Calculated properties

Crystal  System  Functional  Remark  Result
GaN in the NaCl (B1) structure containing 8.33% calcium and 4.17% tantalum on the metal sites  stress-free, one quasi-random Ga42Ca4Ta2N48 cell  r²SCAN+rVV10  -  effective CN of Ga 5.7; mean bond distance of Ga to its bonded neighbours 2.112 Å; effective CN of Ta 5.8; mean bond distance of Ta to its bonded neighbours 2.095 Å; effective CN of Ca 6.0; mean bond distance of Ca to its bonded neighbours 2.309 Å
antipolar Pbca phase of Hf0.5Zr0.5O2 with Ga substituted on 18.8% of the cation sites and 4.69% of the O sites vacant for charge compensation  stress-free, one quasi-random Hf13Zr13Ga6O61 cell  r²SCAN+rVV10  -  effective CN of Ga 5.0; mean bond distance of Ga to its bonded neighbours 1.965 Å; effective CN of Hf 6.6; mean bond distance of Hf to its bonded neighbours 2.125 Å; effective CN of Zr 6.6; mean bond distance of Zr to its bonded neighbours 2.133 Å
h-BN-like Ga0.75Sc0.25N with 2.08% B substitution on the cation sublattice, layers constrained to be planar  stress-free, one quasi-random Ga35Sc12BN48 cell  r²SCAN+rVV10  -  effective CN of Ga 3.8; mean bond distance of Ga to its bonded neighbours 1.970 Å; effective CN of Sc 4.6; mean bond distance of Sc to its bonded neighbours 2.120 Å; effective CN of B 3.0; mean bond distance of B to its bonded neighbours 1.533 Å
monoclinic (P21/c) Hf0.5Zr0.5O2 with Al on 6.25% of the cation sites, Ga on 6.25% of the cation sites and compensating vacancies on 3.12% of the O sites  stress-free, one quasi-random Hf14Zr14Al2Ga2O62 cell  r²SCAN+rVV10  -  effective CN of Ga 4.9; mean bond distance of Ga to its bonded neighbours 1.947 Å; effective CN of O 3.3; mean bond distance of O to its bonded neighbours 2.095 Å
B3-type GaN with Sc at 8.33% cation-site occupancy  stress-free, one quasi-random Ga44Sc4N48 cell  r²SCAN+rVV10  -  effective CN of Ga 4.0; mean bond distance of Ga to its bonded neighbours 1.949 Å; effective CN of Sc 4.0; mean bond distance of Sc to its bonded neighbours 2.060 Å; effective CN of N 4.0; mean bond distance of N to its bonded neighbours 1.955 Å
Y-doped wurtzite GaN with Y on 33.3% of cation sites  (0001) film at -1% biaxial strain, one quasi-random Ga32Y16N48 cell  r²SCAN+rVV10  -  effective CN of Ga 4.0; mean bond distance of Ga to its bonded neighbours 1.967 Å; effective CN of Y 4.0; mean bond distance of Y to its bonded neighbours 2.224 Å; effective CN of N 3.6; mean bond distance of N to its bonded neighbours 2.014 Å
zinc blende GaN with Mg on 8.33% of the cation sites and Nb on 4.17% of the cation sites  stress-free, one quasi-random Ga42Mg4Nb2N48 cell  r²SCAN+rVV10  -  effective CN of Ga 3.9; mean bond distance of Ga to its bonded neighbours 1.946 Å; effective CN of Nb 4.0; mean bond distance of Nb to its bonded neighbours 1.948 Å; effective CN of Mg 4.0; mean bond distance of Mg to its bonded neighbours 2.039 Å
GaN:Zr with compensating cation vacancies, layered hexagonal with the layers fixed flat, cation-site fractions 6.25% Zr and 2.08% vacant  stress-free, one quasi-random Ga44Zr3N48 cell  r²SCAN+rVV10  -  effective CN of Ga 3.5; mean bond distance of Ga to its bonded neighbours 1.936 Å; effective CN of Zr 4.4; mean bond distance of Zr to its bonded neighbours 2.085 Å; effective CN of N 3.5; mean bond distance of N to its bonded neighbours 1.945 Å
In-doped wurtzite GaN with In on 8.33% of cation sites  (0001) film at +3% biaxial strain, one quasi-random Ga44In4N48 cell  r²SCAN+rVV10  -  effective CN of Ga 4.0; mean bond distance of Ga to its bonded neighbours 1.978 Å; effective CN of In 4.0; mean bond distance of In to its bonded neighbours 2.145 Å; effective CN of N 3.9; mean bond distance of N to its bonded neighbours 1.986 Å
layered hexagonal (held flat) GaN with B on 16.7% of the cation sites  clamped to the wurtzite phase's (0001) plane at +3% biaxial strain, one quasi-random Ga40B8N48 cell  r²SCAN+rVV10  -  effective CN of Ga 3.5; mean bond distance of Ga to its bonded neighbours 1.920 Å; effective CN of B 2.8; mean bond distance of B to its bonded neighbours 1.487 Å; effective CN of N 2.6; mean bond distance of N to its bonded neighbours 1.745 Å
h-BN-like GaN with 16.7% Gd substitution on the cation sublattice, layers constrained to be planar  clamped to the wurtzite phase's (0001) plane at -2% biaxial strain, one quasi-random Ga40Gd8N48 cell  r²SCAN+rVV10  -  effective CN of Ga 3.2; mean bond distance of Ga to its bonded neighbours 1.859 Å; effective CN of Gd 4.2; mean bond distance of Gd to its bonded neighbours 2.243 Å; effective CN of N 2.9; mean bond distance of N to its bonded neighbours 1.875 Å
layered hexagonal phase of GaN containing zinc at 16.7% and tantalum at 8.33% of the cation sites, constrained to stay flat  stress-free, one quasi-random Ga36Zn8Ta4N48 cell  r²SCAN+rVV10  -  effective CN of Ga 3.7; mean bond distance of Ga to its bonded neighbours 1.957 Å; effective CN of Zn 3.7; mean bond distance of Zn to its bonded neighbours 2.020 Å; effective CN of Ta 4.0; mean bond distance of Ta to its bonded neighbours 1.982 Å
rock salt GaN with Zn on 4.17% of the cation sites and Si on 4.17% of the cation sites  stress-free, one quasi-random Ga44Zn2Si2N48 cell  r²SCAN+rVV10  -  effective CN of Ga 5.9; mean bond distance of Ga to its bonded neighbours 2.101 Å; effective CN of Si 6.0; mean bond distance of Si to its bonded neighbours 1.953 Å; effective CN of Zn 6.0; mean bond distance of Zn to its bonded neighbours 2.180 Å
calcium- and zirconium-codoped wurtzite GaN, with 8.33% and 8.33% of cation sites occupied, respectively  (0001) film at +2% biaxial strain, one quasi-random Ga40Ca4Zr4N48 cell  r²SCAN+rVV10  -  effective CN of Ga 3.9; mean bond distance of Ga to its bonded neighbours 1.971 Å; effective CN of Ca 4.0; mean bond distance of Ca to its bonded neighbours 2.291 Å; effective CN of Zr 4.1; mean bond distance of Zr to its bonded neighbours 2.091 Å
B3-type GaN with Lu at 33.3% cation-site occupancy  stress-free, one quasi-random Ga32Lu16N48 cell  r²SCAN+rVV10  -  effective CN of Ga 4.0; mean bond distance of Ga to its bonded neighbours 1.970 Å; effective CN of Lu 4.0; mean bond distance of Lu to its bonded neighbours 2.163 Å; effective CN of N 3.8; mean bond distance of N to its bonded neighbours 2.014 Å
wurtzite GaN with Ca on 8.33% of the cation sites and Hf on 8.33% of the cation sites  (0001) film at +2% biaxial strain, one quasi-random Ga40Ca4Hf4N48 cell  r²SCAN+rVV10  -  effective CN of Ga 3.9; mean bond distance of Ga to its bonded neighbours 1.970 Å; effective CN of Ca 4.0; mean bond distance of Ca to its bonded neighbours 2.290 Å; effective CN of Hf 4.1; mean bond distance of Hf to its bonded neighbours 2.073 Å
wurtzite GaN with Ca on 8.33% of the cation sites and Ti on 8.33% of the cation sites  stress-free, one quasi-random Ga40Ca4Ti4N48 cell  r²SCAN+rVV10  -  effective CN of Ga 3.9; mean bond distance of Ga to its bonded neighbours 1.949 Å; effective CN of Ca 4.0; mean bond distance of Ca to its bonded neighbours 2.254 Å; effective CN of Ti 3.9; mean bond distance of Ti to its bonded neighbours 1.940 Å
vacancy-compensated Ga-doped Pca2₁ ZrO2, Ga on 6.25% of cation sites and vacancies on 1.56% of O sites  stress-free, one quasi-random Zr30Ga2O63 cell  r²SCAN+rVV10  -  effective CN of Ga 4.9; mean bond distance of Ga to its bonded neighbours 1.957 Å; effective CN of Zr 6.6; mean bond distance of Zr to its bonded neighbours 2.139 Å; effective CN of O 3.3; mean bond distance of O to its bonded neighbours 2.127 Å
GaN in the NaCl (B1) structure containing 8.33% magnesium and 8.33% silicon on the metal sites  stress-free, one quasi-random Ga40Mg4Si4N48 cell  r²SCAN+rVV10  -  effective CN of Ga 5.9; mean bond distance of Ga to its bonded neighbours 2.097 Å; effective CN of Si 6.0; mean bond distance of Si to its bonded neighbours 1.954 Å; effective CN of Mg 6.0; mean bond distance of Mg to its bonded neighbours 2.172 Å
Ga-doped rutile TiO2 with 2 Ga replacing Ti and 1 O vacancy per 12 formula units  lowest arrangement found, stress-free, space group Pmm2  r²SCAN+rVV10  not checked against measurements  effective coordination number (ECN) of gallium 5; max. Ga displacement from ideal site 0.22 Å; max. O displacement from ideal site 0.21 Å
vacancy-compensated Ga-doped Pca2₁ ZrO2, Ga on 6.25% of cation sites and vacancies on 1.56% of O sites  (001) film at 0% biaxial strain, one quasi-random Zr30Ga2O63 cell  r²SCAN+rVV10  -  effective CN of Ga 4.9; mean bond distance of Ga to its bonded neighbours 1.959 Å; effective CN of Zr 6.6; mean bond distance of Zr to its bonded neighbours 2.139 Å; effective CN of O 3.3; mean bond distance of O to its bonded neighbours 2.127 Å
GaN in the NaCl (B1) structure containing 41.7% erbium on the metal sites  stress-free, one quasi-random Ga28Er20N48 cell  r²SCAN+rVV10  -  effective CN of Ga 4.5; mean bond distance of Ga to its bonded neighbours 2.076 Å; effective CN of Er 5.7; mean bond distance of Er to its bonded neighbours 2.343 Å; effective CN of N 4.5; mean bond distance of N to its bonded neighbours 2.157 Å
zinc blende GaN with O on 12.5% of the anion sites and compensating vacancies on 4.17% of the cation sites  stress-free, Ga46N42O6 cell  r²SCAN+rVV10  -  effective CN of Ga 4.0; mean bond distance of Ga to its bonded neighbours 1.934 Å; effective CN of N 3.9; mean bond distance of N to its bonded neighbours 1.938 Å; effective CN of O 3.0; mean bond distance of O to its bonded neighbours 1.898 Å
h-BN-like GaN with 33.3% Sc substitution on the cation sublattice, layers constrained to be planar  clamped to the wurtzite phase's (0001) plane at -3% biaxial strain, one quasi-random Ga32Sc16N48 cell  r²SCAN+rVV10  -  effective CN of Ga 3.2; mean bond distance of Ga to its bonded neighbours 1.853 Å; effective CN of Sc 3.9; mean bond distance of Sc to its bonded neighbours 2.052 Å; effective CN of N 3.2; mean bond distance of N to its bonded neighbours 1.901 Å